Calculated properties

Crystal, Space group, System, Functional, Result, measured
In2Tl3Nd2Eu, #63, -, PBE+U, lattice constant a 10.43 Å; lattice constant b 8.437 Å; lattice constant c 10.67 Å, -
PtCoOSe, R3m, -, PBE, lattice constant a 3.142 Å; lattice constant c 20.00 Å; density 10.16 g/cm³; mean distance to the nearest neighbour 2.074 Å; shortest distance from Pt to its first shell of neighbours 1.994 Å; longest distance from Pt to its first shell of neighbours 1.994 Å, -
NiPdGe2, #11, +3% biaxial strain in the (010) plane, PBEsol, lattice constant a 5.686 Å; lattice constant b 3.335 Å; lattice constant c 6.167 Å; density 8.813 g/cm³; mean distance to the nearest neighbour 2.399 Å; shortest distance from Ge to its first shell of neighbours 2.337 Å, -
CoSb2Te4, -, sheet, PBE, lattice constant a 4.116 Å; mean distance to the nearest neighbour 2.848 Å; height between the outermost atoms 10.46 Å; shortest distance from Sb to its first shell of neighbours 2.965 Å; longest distance from Sb to its first shell of neighbours 3.231 Å, -
ordered Zr0.5Ti0.5Ge0.75Si1.25, #5, -, r²SCAN, lattice constant a 8.857 Å; lattice constant b 8.629 Å; lattice constant c 5.021 Å; density 5.509 g/cm³; mean distance to the nearest neighbour 2.619 Å; β of the conventional cell 90.06 °, -
NbTaN, #8, -0.8% uniaxial strain along [100], r²SCAN, lattice constant a 5.257 Å; lattice constant b 9.197 Å; lattice constant c 4.970 Å; density 11.94 g/cm³; mean distance to the nearest neighbour 2.148 Å; shortest distance from Ta to its first shell of neighbours 2.130 Å, -
BaSnZr2O6, Pmm2, -, r²SCAN, lattice constant a 4.170 Å; lattice constant b 8.353 Å; lattice constant c 4.238 Å; density 6.012 g/cm³; mean distance to the nearest neighbour 2.154 Å; shortest distance from O to its first shell of neighbours 1.985 Å, -
ordered BaZr0.5Ti0.5O3, #38, -, PBE, lattice constant a 8.151 Å; lattice constant b 5.916 Å; lattice constant c 5.961 Å; density 5.890 g/cm³; mean distance to the nearest neighbour 2.137 Å, -
perovskite strontium cobaltate, -, -1% biaxial strain in the (111) plane, PBEsol, lattice constant a 3.766 Å; density 6.048 g/cm³; mean distance to the nearest neighbour 2.036 Å; shortest distance from Co to its first shell of neighbours 1.883 Å; longest distance from Co to its first shell of neighbours 1.883 Å; strain normal to the (111) plane 0.692 %, "unstrained SrCoO3 (cubic perovskite, Pm-3m): a = 3.855 Å; unstrained SrCoO3 (perovskite, Pm-3m): density = 5.605 g/cm³ (from unit-cell volume)"
NaLuTi2O6, Amm2, at 5 GPa, PBE, lattice constant a 7.660 Å; lattice constant b 5.385 Å; lattice constant c 5.526 Å; density 5.678 g/cm³; mean distance to the nearest neighbour 1.963 Å; shortest distance from Na to its first shell of neighbours 2.489 Å, -
In3AlN4, Cm, -, PBEsol, lattice constant a 12.58 Å; lattice constant b 3.417 Å; lattice constant c 5.938 Å; density 6.290 g/cm³; mean distance to the nearest neighbour 2.021 Å; β of the conventional cell 117.9 °, -
Ga3AsSb2, #44, -0.5% uniaxial strain along [010], PBE, lattice constant a 4.295 Å; lattice constant b 12.80 Å; lattice constant c 6.064 Å; density 5.257 g/cm³; mean distance to the nearest neighbour 2.561 Å; shortest distance from Ga to its first shell of neighbours 2.493 Å, -